We ran DFT (r2SCAN) on V_Zn[0] (site 1 of 2) in Sr4Pd5Zn3 in P-6m2 (supercell size: 36 atoms) and found that its density of electronic states g(E) within roughly 0.4 eV on either side of the Fermi level is 0.358 states/eV per atom. We ran hybrid DFT (HSE06) on Br substituting for Mg in MgC2 in P42/mnm (1 in 16) (remark: doubtful: the cell's symmetry or starting geometry may have kept it from a lower structure) and found that its ⟨dNN⟩ (dopant site, 2-fold coordination) is 2.097 Å. When a 2D slab of HfPt4S2Se8 is calculated with TASK (remark: doubtful), the ionisation energy is 5.63 eV. When SnSi3 in P3m1 is calculated with DFT (LDA), the density of electronic states g(E) within roughly 0.4 eV on either side of the Fermi level is 0.086 states/eV per atom. When V_Al[0] (14-fold site) in Ru3CoRh2Al6 in Cmmm (36-atom simulation cell, with respect to the elemental phases) is calculated with DFT (r2SCAN), the defect formation energy is 4.42 eV. We ran DFT (r2SCAN) on Sr_La (site 2 of 3) in La7Rh3 in P6_3mc (1 out of 28) and found that its calculated HOMO-LUMO energy gap ΔEHL is 0.000 eV. We ran DFT-PBEsol on ZnCdHg6Te8 in Pm and found that its formation energy referenced to the Pmn21 phases of CdHg3Te4 and ZnHg3Te4 is 1.708 meV/atom. We ran TM on Zr6N5O (010) in C2/m (film thickness 14.5 Å) (remark: doubtful: it includes the strain energy of another functional's geometry) and found that its surface energy σ is 3.30 J/m^2. We ran hybrid DFT (HSE06) on the (001) surface of SnTe3 in P4/nmm (12.9 Å film) (remark: doubtful) and found that its density of electronic states g(E) within roughly 0.2 eV on either side of the Fermi level is 0.432 states/eV per atom. When LaRuGe in P4/nmm is calculated with DFT (r2SCAN), the a is 4.339 Å and the lattice constant c is 7.076 Å. We ran MS0 on Ba2Pt2Au2BiAsSb2 in Pm and found that its cell volume per atom is 24.4 Å³/atom. We ran DFT-PBEsol on a neutral Co vacancy (next to 1 Al and 7 Ga) in Co6Ga5Al in Cmmm (36-atom cell, from the pure elements) and found that its defect formation energy is 0.45 eV.